DFT results

Task: estimate the harmonic transition-state theory on RPBE//rev-vdW-DF2 result for the reaction cyclo[C(C)CHCHCHCH]* → CHCHCHCHCC* on Rh(100).
Answer: log10 of the forward rate coefficient in s⁻¹ at 200 °C 4.7, log10 of the forward rate coefficient in s⁻¹ at 300 °C 6.2, log10 of the forward rate coefficient in s⁻¹ at 400 °C 7.2 and log10 of the reverse rate coefficient in s⁻¹ at 300 °C 7.2

Q: What does harmonic transition-state theory on optB88-vdW//rev-vdW-DF2 give for the reaction Mo(CH2CHCH2)Cp(CO)2* → Mo(CH2CHCH2)Cp(CO)* + CO* on Mo(111) (remark: the same calculation in rev-vdW-DF2 missed its lab check on barriers)?
A: The log10 of the forward rate coefficient in s⁻¹ at 200 °C is 8.2, the log10 of the forward rate coefficient in s⁻¹ at 300 °C is 9.1, the log10 of the forward rate coefficient in s⁻¹ at 400 °C is 9.7 and the log10 of the probability of reaction per surface impingement from the gas at 300 °C is 0.0.

Q: What does harmonic transition-state theory on r2SCAN+rVV10//rev-vdW-DF2 give for CCCH₂CH₂CHO(a) → CCCH₂CH₂CO(a) + H(a) on the Ir(100) facet (remark: the same calculation in rev-vdW-DF2 missed its lab check on barriers)?
A: The log10 of the forward rate coefficient in s⁻¹ at 200 °C is 13.0, the log10 of the forward rate coefficient in s⁻¹ at 300 °C is 13.1, the log10 of the forward rate coefficient in s⁻¹ at 400 °C is 13.1 and the 300 °C reverse rate constant per site at unit coverages, log10(k/s⁻¹) is 5.1.

Task: estimate the harmonic transition-state theory on RPBE//rev-vdW-DF2 result for the reaction Ru(hfac)2(CO)2* → Ru(hfac)(CO)2* + hfac* on Ru(0001) precovered with 5.0 H per nm² (1.59 nm² cell, hfac: hexafluoroacetylacetonate) (remark: the search may have missed a lower arrangement of the layer; DFT didn't follow the whole path; may be too fast, as any rise to the separated fragments isn't counted; the reactant is unbound in this method, so this means little).
Answer: log10 of the forward rate coefficient in s⁻¹ at 200 °C 13.0, log10 of the forward rate coefficient in s⁻¹ at 300 °C 13.1 and log10 of the forward rate coefficient in s⁻¹ at 400 °C 13.1